Calculated properties

Formula & Space group & Functional & Near-Fermi-level density of states (DOS, window half-width ≈ 0.2 eV) [states/eV per atom] \\
\hline
Al₆NbTa & C2/m & DFT (LDA) & 0.139 \\
Hf₃ZrSi₄ & Pm & r2SCAN+rVV10 & 0.207 \\